First-principles data

Ge(100) 2×1 with both atoms of every dimer bearing one H, and Br in place of 3.1 H per nm², removal of one surface atom as GeBr(g), 1.28 nm² cell by HSE06//r2SCAN+rVV10 (remark: not checked against measurements; an upper bound) -> ΔE_rem (minimum over sites found, any ligands supplied by the surface) 4.85 eV
4H polytype SiC(11-20), adsorbed H coverage 18.6 nm⁻² on the initially clean surface, removal of one surface atom as CH4(g), 1.07 nm² cell by HSE06//r2SCAN+rVV10 (remark: not checked against measurements; a rebuilt layer, which a real surface needn't reach; an upper bound) -> ΔE_rem (minimum over sites found, any ligands supplied by the surface) 3.32 eV
diamond(111), with one H on each top C atom, after adsorbing 13.7 H per nm², removal of one surface atom as CH2(g), 0.88 nm² cell by rev-vdW-DF2//r2SCAN+rVV10 (remark: not checked against measurements; a rebuilt layer, which a real surface needn't reach; an upper bound) -> ΔE_rem (minimum over sites found, any ligands supplied by the surface) 6.89 eV